DFT results

crystal, symmetry, system, method, remark, result
SrCoZnP, #129, "(101) face, 3.5 Å film", DFT-r2SCAN, doubtful, density of states within about 0.2 eV of the Fermi level 0.593 states/eV per atom
CaSc2Pd2, #127, "(100) face, 11.7 Å film", r²SCAN+SOC, doubtful, density of states within about 0.2 eV of the Fermi level 0.823 states/eV per atom
Mg6Sn5Bi, Immm, "(001) surface, 21.7 Å film", r²SCAN+D3(BJ), -, density of states within about 0.2 eV of the Fermi level 0.450 states/eV per atom
Hf6NO, #148, "(10-10) face, 8.0 Å film", DFT-PBEsol, -, density of states within about 0.2 eV of the Fermi level 0.745 states/eV per atom
PdCo3SiGe3, #8, "(010) face, 3.6 Å film", DFT-r2SCAN, -, density of states within about 0.2 eV of the Fermi level 0.548 states/eV per atom
Ag3Sn, I4/mmm, "(100) surface, 8.4 Å film", DFT-PBEsol, "doubtful: the k-mesh, or the interpolation on it, may be too coarse", density of states within about 0.2 eV of the Fermi level 0.419 states/eV per atom
WRh2Co, -, "(100) surface slab, about 8 Å thick ({0001} on the underlying hexagonal axes)", rev-vdW-DF2, -, density of states within about 0.2 eV of the Fermi level 0.925 states/eV per atom; spin polarisation near the Fermi level -18.61 %; largest spin moment on one atom 0.891 μB
TiNbMoZn, #99, -, BEEF-vdW, -, density of states within about 0.2 eV of the Fermi level 0.862 states/eV per atom; mean Fermi velocity 2.746 10⁵ m/s